Within PBEsol, Ga3NP2 (C222) is found to have a lowest optical phonon at the zone centre (negative if imaginary) of 97.14 cm⁻¹, a mean lattice thermal conductivity at 300 K of 43.33 W/(m K) and a mean lattice thermal conductivity at 300 K with a single isotope of each element of 44.79 W/(m K).
CaCoH6K (F-43m) was studied in LDA, where its lowest optical phonon at the zone centre (negative if imaginary) equals 158.4 cm⁻¹, its mean electronic relative permittivity equals 4.053, its long-wavelength refractive index (mean over directions) equals 2.013 and its birefringence (extraordinary less ordinary index) equals 0.000.